DFT results

formula, symmetry, system, theory, "separation between the VBM and the conduction-band edge close to wave vector (0.38, 0.36, 1) [eV]"
Ba0.25Sr0.75MoO4, I4_1/a, substitutionally disordered alloy, HSE06 hybrid DFT, 5.54